First-principles data

monoclinic Hf3Ca2O8 (space group C2/m, #12) by PBE0, of the electrons alone, at long wavelengths -> birefringence magnitude 0.166, RI 1.841
monoclinic PdNa2C4 (space group C2/m, #12) by HSE06 -> enthalpy of formation 0.34 eV per atom
orthorhombic BeRuSi (space group Fdd2, #43) by r2SCAN -> elastic shear modulus 157 GPa, Young's modulus E 385 GPa
Ba3Al3N5 (space group P213) by r2SCAN -> volumetric mass density 4.75 g/cm³, energy relative to the most stable decomposition products 160 meV atom⁻¹, energy of cohesion 4.77 eV per atom
tetragonal Pt4ZnS5 (space group I-4m2, #119) by r2SCAN -> bulk modulus B 126 GPa
tetragonal Al4GeO8 (space group P42/nnm, #134) by Boltzmann equation in r2SCAN -> coherence fraction κC/(κP + κC) at 300 K from r2SCAN BTE calculations 1.94 %, ratio of largest to smallest principal lattice thermal conductivity at 300 K from the phonon Boltzmann equation at the r²SCAN level 1.07, lattice thermal conductivity along the least conductive direction at 300 K (r2SCAN) 30.6 W/m·K, mean relative spectral width of the phonon modes at 300 K from Boltzmann transport theory at the r²SCAN level 0.64 %, average lattice thermal conductivity at 300 K from the Boltzmann transport equation with r2SCAN 32.07 W/m·K
tetragonal InBa4Sb3O12 (space group I41/amd, #141), start: r²SCAN by GW (G0W0@r2SCAN) -> theoretical VBM–CBM gap 1.80 eV
tetragonal GaIn4P5 (space group I-4, #82) by ensemble Monte Carlo (on r2SCAN's valleys corrected by HSE06) -> average electron transit velocity for the first 50 nm traveled in a 100 kV/cm field 4.73 10⁷ cm/s, electron drift velocity vd at E = 100 kV/cm 0.93 10⁷ cm/s
claudetite (As2O3) (space group P21/c, #14) by r2SCAN+D4 -> theoretical Eg (direct) 4.44 eV [measured: band gap 4.0 eV (monoclinic)]
tetragonal ZnMgSi2As4 (space group I-4, #82) by r2SCAN -> phononic thermal conductivity κph parallel to the crystallographic a axis at 300 K from the BTE at the r2SCAN level 16.32 W/m·K, lattice contribution to the thermal conductivity along b at 300 K (Boltzmann transport, r2SCAN meta-GGA) 16.32 W/m·K, c-axis κ_lat at 300 K from first-principles Boltzmann transport (r²SCAN) 16.33 W/m·K, Λ at κ_cum/κL = 0.5 (r2SCAN phonon BTE, 300 K) 224.4 nm, isotopically pure average lattice thermal conductivity at 300 K (r2SCAN, BTE) 16.69 W/m·K, four-phonon scattering fraction for heat-carrying modes at 300 K from the Boltzmann transport equation with r2SCAN 9.7 %
(310) monoclinic AlMnBaF7 surface (space group C2/c, #15) by r2SCAN+U -> E_vac − E_VBM 6.71 eV
orthorhombic CuGe2N3 (space group Cmc21, #36) by r2SCANh -> enthalpy of formation -0.04 eV per atom